DFT results

| compound | symmetry | method | calculated band gap [eV] |
|---|---|---|---|
| Rh2ZnGe | P4/mmm | r2SCAN | 0.00 |